Crystal	Symmetry	Case	Theory	Remark	Result	measured
GaAlB₂N₄	Cm	-	DFT (LDA)	-	hole mass (harmonic mean over directions) 0.691 m_e	-
RbCdBr₃	P6₃/mmc	-	DFT-PBEsol	doubtful	hole mass (harmonic mean over directions) 0.855 m_e	-
MgCdIn₄S₈	F4̄3m	cell parameters taken from MgCdIn₄Se₈	DFT-r2SCAN	doubtful	hole mass (harmonic mean over directions) 1.285 m_e	-
α-quartz SiO2	P3221	at 4.5 GPa	GLLB-SC	doubtful	hole mass (harmonic mean over directions) 5.175 m_e	-
rocksalt MgS	-	+1% (001) biaxial strain	DFT (LDA)	-	hole mass (harmonic mean over directions) 0.481 m_e; energy relative to the unstrained cell 1.864 meV/atom; mean in-plane stress, positive in tension 1.741 GPa	-
MgZnAl₄O₈	Cm	-0.75% (001) biaxial strain	PBE+D3	doubtful	hole mass (harmonic mean over directions) 3.230 m_e	-
columbite TiO₂	-	-1.5% (010) biaxial strain	vdW-DF-cx	-	hole mass (harmonic mean over directions) 1.094 m_e; energy relative to the unstrained cell 5.219 meV/atom; mean in-plane stress, positive in tension -5.458 GPa	unstrained TiO2 (anatase, I41/amd): hole mass = 0.8 m_e (298 K)
PbHg₄S₅	Imm2	+1% (100) biaxial strain	DFT-PBE	-	hole mass (harmonic mean over directions) 1.600 m_e; energy relative to the unstrained cell 1.167 meV/atom; mean in-plane stress, positive in tension 0.656 GPa	-
BaNCTeCl	P2₁/m	+1.2% (100) biaxial strain	PW91	doubtful	hole mass (harmonic mean over directions) 1.711 m_e	-
NaCaLaBr6	P312	-	AM05	-	hole mass (harmonic mean over directions) 1.103 m_e; shear modulus (Hill average) 8.71 GPa; Young's modulus (Hill average) 23.35 GPa; elastic constant C11 34.02 GPa; elastic constant C12 19.30 GPa	-
Tl2FBr	P4/mmm	-	DFT-PBE	-	hole mass (harmonic mean over directions) 0.313 m_e	-
Sn3Ge3N8	R3	-	vdW-DF-C09	doubtful	hole mass (harmonic mean over directions) 1.526 m_e	-